{"compound": "Sr4PI5", "space_group": "C2/m", "method": "r2SCAN+rVV10", "magnetic moment per atom [μB per atom]": 0.0}
{"compound": "vanadium molybdenum oxide VMo2O6", "space_group": "P4_2/mnm", "method": "r2SCAN", "magnetic moment per atom [μB per atom]": 0.0}
{"compound": "AuSb4Te7", "space_group": "P-3m1", "method": "r2SCAN+rVV10", "magnetic moment per atom [μB per atom]": 0.0}
{"compound": "PdTeSe", "space_group": "P3m1", "method": "optB86b-vdW", "magnetic moment per atom [μB per atom]": 0.0}
{"compound": "Sr2Au6Si3", "space_group": "P-62m", "method": "r2SCAN", "magnetic moment per atom [μB per atom]": 0.0}
{"compound": "Li3Ca2SbO6", "space_group": "C2/m", "method": "HSE06", "magnetic moment per atom [μB per atom]": 0.0}
{"compound": "Sr4Al6O12S", "space_group": "I-43m", "method": "r2SCAN", "magnetic moment per atom [μB per atom]": 0.0}
{"compound": "Ag2CdSnS4", "space_group": "I-4", "method": "HSE06", "magnetic moment per atom [μB per atom]": 0.0}
{"compound": "Hf4BN2", "space_group": "R-3m", "method": "r2SCAN", "magnetic moment per atom [μB per atom]": 0.0}
{"compound": "barium mercury aluminum oxide Ba7HgAl16O32", "space_group": "P1", "method": "r2SCAN", "magnetic moment per atom [μB per atom]": 0.0}
{"compound": "magnesium tin oxide Mg2Sn3O8", "space_group": "P6_3mc", "method": "r2SCAN+rVV10", "magnetic moment per atom [μB per atom]": 0.0}
{"compound": "magnesium indium telluride Mg2In2Te5", "space_group": "P-3m1", "method": "HSE06", "magnetic moment per atom [μB per atom]": 0.0}
{"compound": "lanthanum bismuth indium oxide La16Bi15InO48", "space_group": "R3", "method": "B3LYP", "magnetic moment per atom [μB per atom]": 0.0}
{"compound": "Ca7AgPd8Te8O48", "space_group": "P-1", "method": "r2SCANh", "remark": "the magnetic order is undecided", "magnetic moment per atom [μB per atom]": 0.0}
{"compound": "yttrium tungsten molybdenum oxide Y36W5MoO72", "space_group": "P-1", "method": "r2SCAN", "magnetic moment per atom [μB per atom]": 0.0}
{"compound": "Ge13Sb13Te32", "space_group": "P1", "method": "r2SCAN+rVV10", "magnetic moment per atom [μB per atom]": 0.0}
{"compound": "Ho3Te2Se2", "space_group": "C2/m", "method": "r2SCAN+rVV10", "remark": "4f moments left out", "magnetic moment per atom [μB per atom]": 0.0}
{"compound": "K2Se (potassium selenide)", "space_group": "Pnma", "method": "r2SCAN+rVV10", "magnetic moment per atom [μB per atom]": 0.0}
{"compound": "Fe5Cr(PO4)6", "space_group": "P1", "method": "r2SCAN+U", "magnetic moment per atom [μB per atom]": 0.0}
{"compound": "Ga3AsTe2Se", "space_group": "Cm", "method": "r2SCAN+rVV10", "magnetic moment per atom [μB per atom]": 0.0}
{"compound": "Cu8Cd4Sn3OsTe8Se8", "space_group": "Imm2", "method": "r2SCAN+rVV10", "magnetic moment per atom [μB per atom]": 0.0}
{"compound": "CaZn7Te8O32", "space_group": "C2", "method": "r2SCANh", "magnetic moment per atom [μB per atom]": 0.0}
{"compound": "β-stannous pyrophosphate", "space_group": "P-1", "method": "r2SCAN", "magnetic moment per atom [μB per atom]": 0.0}
{"compound": "Al3SeS3", "space_group": "I-43m", "method": "r2SCAN", "magnetic moment per atom [μB per atom]": 0.0}